Compound	Symmetry	Case	Functional	Remark	Substitution energy E_sub [eV]
Bi4As2Se3	P-3m1	Sn at the As position, 1 out of 8	optB88-vdW	doubtful: it includes the strain energy of another functional's geometry	1.0
Fe6BGe2	P-62m	Pb at the Ge position, 1 out of 6	PBEsol	-	2.8